Calculated properties

At the HSE06 ΔSCF level, a Zr atom (bonded to 6 O at 2.04 to 2.43 Å and 1 Zr at 3.28 Å; 2.0 Å from the defect's centre; 4.2 Å into the orthorhombic Hf0.5Zr0.5O2 from the interface) at an O vacancy (charge -2; 5.9 Å into the orthorhombic Hf0.5Zr0.5O2 from the interface) in a stack of o-phase Hf0.5Zr0.5O2(100) on an amorphous SiO2 layer (remark: atoms' shifts narrowly missed their lab check; one small model of the interface; the alloy is an ordered stand-in) shows a core-level Zr 3d binding-energy shift (relative to the same atom without the defect) of -2.61 eV.

At the HSE06 ΔSCF level, a Zr atom (bonded to 6 O at 1.94 to 2.32 Å; 3.5 Å from the defect's centre; 1.3 Å into the amorphous ZrO2 from the interface) at interstitial H (charge +1; 4.6 Å into the amorphous ZrO2 from the interface) in a stack of amorphous ZrO2/amorphous SiO2 heterostructure (remark: atoms' shifts narrowly missed their lab check; one small model of the interface) shows a core-level Zr 3d binding-energy shift (relative to the same atom without the defect) of 0.25 eV.

At the LAK ΔSCF on r2SCAN geometries level, a Zr atom (bonded to 6 O at 2.05 to 2.26 Å and 1 F at 2.25 Å; bonded to the added F; 3.0 Å into the orthorhombic Hf0.5Zr0.5O2 from the electrode's outer plane that the polarization points away from) at interstitial F (2.1 Å into the orthorhombic Hf0.5Zr0.5O2 from the electrode's outer plane that the polarization points away from) in a stack of orthorhombic Hf0.5Zr0.5O2 thin film between (111)-oriented TiN electrodes, with 5.6 additional oxygen atoms per square nanometer (remark: atoms' shifts narrowly missed their lab check; one small model of the interface; the oxide has a head-to-head domain wall; without the defect, a final state screened by an electron from the metal, up to 1 eV under the poorly screened one; a final state screened by an electron from the metal, up to 1 eV under the poorly screened one) shows a core-level Zr 3d binding-energy shift (relative to the same atom without the defect) of -0.02 eV.

According to r2SCAN ΔSCF, Sc_Hf–La_Zr in ordered Hf0.5Zr0.5O2 [Pc, monoclinic] (polar orthorhombic phase, Hf and Zr in alternate (001) planes, charge 0, atom: Zr with 8 O at 2.00 to 2.47 Å, 3.7 Å from the defect) (remark: such values missed their lab check, which had only other elements) has a core-level Zr 3d binding-energy shift (relative to the perfect crystal) of 0.16 eV, an initial-state part of the Zr 3d shift (relative to the perfect crystal) of 0.17 eV and a final-state (screening) part of the Zr 3d shift (relative to the perfect crystal) of -0.01 eV.

According to r2SCAN ΔSCF, Zr_Hf–Al_Hf in monoclinic HfO2 [P2_1/c, monoclinic] (charge -1, atom: Zr with 7 O at 2.04 to 2.33 Å, part of the defect) (remark: such values missed their lab check, which had only other elements) has a core-level Zr 3d binding-energy shift (relative to Zr on Hf's site at charge 0) of -0.07 eV, an initial-state part of the Zr 3d shift (relative to Zr on Hf's site at charge 0) of -0.05 eV and a final-state (screening) part of the Zr 3d shift (relative to Zr on Hf's site at charge 0) of -0.02 eV.

At the r2SCAN ΔSCF level, Zr on Al's site next to Zr on Al's site in alpha-Al2O3 [R-3c] (charge 0, atom: Zr with 6 O at 2.07 to 2.17 Å and 1 Zr at 2.61 Å, part of the defect) (remark: such values missed their lab check, which had only other elements; the ground state's spin is unsure; less sure, as charge may have moved towards the hole) shows a core-level Zr 3d binding-energy shift (relative to Zr on Al's site at charge +1) of -3.28 eV and a final-state (screening) part of the Zr 3d shift (relative to Zr on Al's site at charge +1) of -0.54 eV.

According to r2SCAN ΔSCF, a Zr atom (bonded to 6 O at 2.08 to 2.25 Å and 1 N at 2.72 Å; 1.9 Å from the defect's centre; 2.7 Å into the amorphous ZrO2 from the electrode's outer plane) at an O vacancy (2.0 Å into the amorphous ZrO2 from the electrode's outer plane) in a stack of TiN(001)/a-ZrO2/TiN(001) MIM structure with 5.2 added oxygen atoms per nm² (remark: atoms' shifts narrowly missed their lab check; one small model of the interface; includes a wider rearrangement of the stack; atoms move off their sites; the defect has rebonded away from its first site; a final state screened by an electron from the metal, up to 1 eV under the poorly screened one; without the defect, a final state screened by an electron from the metal, up to 1 eV under the poorly screened one) has a core-level Zr 3d binding-energy shift (relative to the same atom without the defect) of 0.07 eV.

At the PBEsol ΔSCF on r2SCAN geometries level, Zr_Ga–C_O in β-Ga2O3 [C2/m, monoclinic] (charge -1, on the Ga site with 6 O at 1.94 to 2.08 Å and the O site with 4 Ga at 1.87 to 2.08 Å, atom: Zr with 5 O at 2.02 to 2.30 Å and 1 C at 2.10 Å, part of the defect) (remark: such values missed their lab check, which had only other elements) shows a core-level Zr 3d binding-energy shift (relative to Zr on Ga's site at charge +1) of -1.97 eV.

According to r2SCAN ΔSCF on HSE06 geometries, a Zr atom (bonded to 5 O at 2.05 to 2.14 Å; 2.5 Å from the defect's centre; 0.9 Å into the amorphous ZrO2 from the interface) at an O vacancy (charge -1; spin moment 1 μB; 1.9 Å into the amorphous ZrO2 from the interface) in a stack of amorphous ZrO2/amorphous Al2O3 heterostructure (remark: atoms' shifts narrowly missed their lab check; one small model of the interface; the mean of any spin-split line; includes a move of the unpaired electrons, which photoemission may not show) has a core-level Zr 3d binding-energy shift (relative to the same atom without the defect) of -1.98 eV.

According to PBEsol ΔSCF on r2SCAN geometries, Zr on La's site next to interstitial O in hexagonal La2O3 [P-3m1] (charge -1, atom: Zr with 5 O at 1.94 to 2.24 Å, part of the defect) (remark: such values missed their lab check, which had only other elements) has a core-level Zr 3d binding-energy shift (relative to Zr on La's site at charge +1) of -0.79 eV.